Calculated properties

Task: estimate the DD-PBE0 on HSE06 geometries result for a nearest-neighbor C_Si–Cl_C pair in 4H-SiC (space group P6₃mc, No. 186) (4H polytype, charge +2, spin 1/2, on the hexagonal site of Si and the quasi-cubic site of C, about Cs symmetry, nucleus: Si with 4 C at 1.90 to 1.98 Å, 3.2 Å from the atom with the most spin).
Answer: local spin population from Voronoi analysis 0.041 electrons

Task: estimate the r2SCAN on HSE06 geometries result for Si on Hf's site next to Sn on Hf's site in monoclinic HfO2 (space group P21/c) (charge +1, spin 1/2, about C1 symmetry, nucleus: Hf with 7 O at 2.02 to 2.31 Å, 2.14 Å from the atom with the most spin).
Answer: local spin population from Voronoi analysis -0.005 electrons

Q: What does DD-PBE0 on HSE06 geometries give for a nearest-neighbor Sn_Si–Cuᵢ pair in Si (charge 0, spin 1/2, about C2v symmetry, nucleus: Si with 4 Si at 2.36 Å, 4.71 Å from the atom with the most spin, mean of 2 alike) (remark: probably depends on the cell's size)?
A: The local spin population from Voronoi analysis is 0.005 electrons.

Q: What does r2SCAN on HSE06 geometries give for Ir_Si in alpha-quartz SiO₂ (space group P3₂21, No. 154) (charge -1, spin 1, about C2 symmetry, nucleus: Si with 4 O at 1.60 to 1.62 Å, 3.03 Å from the atom with the most spin, mean of 2 alike)?
A: The local spin population from Voronoi analysis is 0.002 electrons.

Task: estimate the DD-PBE0 on HSE06 geometries result for a nearest-neighbor La_Zr–Ta_Hf pair in ZrHfO₄ (space group Pc, No. 7) (polar orthorhombic phase, Hf and Zr in alternate (001) planes, charge -1, spin 1/2, about C1 symmetry, nucleus: Zr with 7 O at 2.04 to 2.26 Å, 3.45 Å from the atom with the most spin).
Answer: local spin population from Voronoi analysis 0.011 electrons